Simulation summary

Within r²SCAN, the [001] symmetric tilt GB Σ25(710) of body-centred cubic W (remark: this method missed its lab check) is found to have a GB energy of 2.242 J/m^2 and a boundary excess volume Vxs per unit area of 0.22 Å.
the fcc Al Σ67(337)/[1-10] symmetric tilt GB was studied in GGA-PBEsol (remark: the same calculation in r2SCAN missed its lab check; a lower structure may exist; may depend on the cell's size), where its GB energy equals 0.390 J/m^2.